Calculated properties

LiH (100) [Fm-3m]/CaHCl (001) [P4/nmm] interface by r²SCAN+rVV10 -> work of separation 0.185 J/m², shortest distance across 2.86 Å, interface dipole 0.0864 eV
NaLuS2 (0001) [R-3m]/CaF2 (111) [Fm-3m] interface by r²SCAN+rVV10 -> work of separation 0.455 J/m², shortest distance across 2.39 Å, interface dipole -1.05 eV